{"formula": "PtGa", "sg": "#62", "xc": "DFT-r2SCAN", "resistivity at 300 K [μΩ cm]": 9.0}
{"formula": "Zr2B2N", "sg": "#166", "xc": "DFT-r2SCAN", "resistivity at 300 K [μΩ cm]": 12.6}
{"formula": "HoRu3B2", "sg": "#191", "xc": "DFT-PBEsol", "resistivity at 300 K [μΩ cm]": 34.6}
{"formula": "Sc6Ir2O", "sg": "P21/c", "xc": "DFT-r2SCAN", "resistivity at 300 K [μΩ cm]": 225.6}